## pristine molybdenum (110) substrate, surface Mo atom (bonded to 10 Mo, and to Cl and B of the adsorbate; 0.1 Å above the adsorbate-free surface's top heavy atom; one of 3 alike) beside intact adsorbed BCl3, surface concentration Γ = 0.89 nm⁻²
PBEsol ΔSCF on r²SCAN+rVV10 geometries results
remark: its lab check passed, but had no case like this; at best metastable, as a reacted form is lower
Fermi-referenced Mo 3d5/2 XPS binding energy calibrated to a single measured peak: 227.85 eV
ΔBE(Mo 3d5/2) vs. the substrate peak: -0.04 eV